CsNiO2 [Pbca] by r2SCAN+U → bulk modulus 69 GPa
alpha-HfMo₂O₈ by r2SCAN+rVV10 → bulk modulus 35 GPa